Calculated properties

Crystal & Case & Functional & Remark & Result \\
\hline
α-quartz SiO2(0001) with 9.7 geminal silanols per nm² & reaction O-H* + SiMe3(NMe2) → O-SiMe3* + HNMe2 (first ligand exchange), 1.44 nm² cell & rev-vdW-DF2//r2SCAN+rVV10 & r2SCAN+rVV10 missed its lab check on barriers & activation barrier relative to the adsorbed state 0.50 eV; transition-state energy relative to the separated reactants -0.25 eV; reverse activation energy from the adsorbed products 0.81 eV; overall energy barrier including desorption (largest rise from any state to a later one) 0.50 eV \\
H-passivated Si(001)-(2×1) with a single C atom in the closest equivalent top-layer position that has no bond to the reaction site & reaction H* + H* → H2(g) (recombinative desorption) at the two atoms of one dimer (Si-H and Si-H), 2.36 nm² cell & rev-vdW-DF2//r2SCAN+rVV10 & r2SCAN+rVV10 missed its lab check on barriers & activation barrier 2.49 eV; reverse activation energy from the adsorbed products 0.60 eV \\
otherwise hydrogen-covered silicon (001)-(2×1) surface & reaction Si2H6(g) → SiH3* + SiH3* (dissociative adsorption) at neighbouring atoms of two dimers in one row (bare Ge and bare Ge), 2.36 nm² cell & rev-vdW-DF2//r2SCAN+rVV10 & r2SCAN+rVV10 missed its lab check on barriers & activation barrier relative to the adsorbed state 0.24 eV; transition-state energy relative to the separated reactants -0.22 eV; reverse barrier height Eb,rev 2.08 eV; overall energy barrier (largest rise from any state to a later one) 0.24 eV \\
Si(001)-(2×1) with SB steps having rebonded edges and H passivation away from the reaction site & reaction BCl3(g) → BCl2* + Cl* (dissociative adsorption) at two neighbouring rebonded atoms at a step's foot (bare Si and bare Si), 4.73 nm² cell & r2SCAN+rVV10 & this method missed its lab check on barriers; no saddle was found & reaction barrier referenced to the starting point of the path 0.00 eV \\
NH₂/NH-terminated β-Si₃N₄(0001) (6.0 NH₂ nm⁻², 6.0 NH nm⁻²) & reaction N-H* + AlCl3 → N-AlCl2* + HCl (first ligand exchange), 1.50 nm² cell & ωB97M-V//r2SCAN+rVV10 & r2SCAN+rVV10 missed its lab check on barriers; the saddle may be that of another motion & activation barrier relative to the adsorbed state 1.39 eV; transition-state energy relative to the separated reactants -0.98 eV; reverse activation energy from an intermediate 0.19 eV; overall energy barrier including desorption (largest rise from any state to a later one) 1.74 eV \\
H-free amorphous silicon oxycarbide with 9 at.% C (Si₄₂C₁₀O₆₄ model) & reaction Si-C + NH3 → Si-NH2 + H-C of one molecule with one Si-C bond, mean over 3 typical bonds & PBE0-D3(BJ) on r2SCAN+rVV10 geometries & barely checked against measurements; the glass is a bond-switching model; probably about 0.2 eV too low, to judge by coupled cluster on molecules; includes the molecule's move from another atom, where it may react more easily & ΔE‡ relative to the molecule's lowest minimum beside the bond 2.57 eV \\
Cu (111), bare & reaction AlH3(NMe3) → AlH3* + NMe3* (AlH3(NMe3) = trihydrido(trimethylamine)aluminium), 0.88 nm² cell & r2SCAN+rVV10 & this method missed its lab check on barriers; the saddle may be that of another motion & activation energy from the adsorbed state 0.76 eV; transition-state energy relative to the separated reactants -1.17 eV \\
amorphous Al₂O₃ with 7.2×10¹⁴ OH/cm² & reaction AsH3 → AsH2* + H*, 1.11 nm² cell & r2SCAN+rVV10 & this method missed its lab check on barriers; one patch of a glass that a learned potential made; the slab has a lower form & activation energy from the adsorbed state 2.05 eV; transition-state energy relative to the separated reactants 1.64 eV \\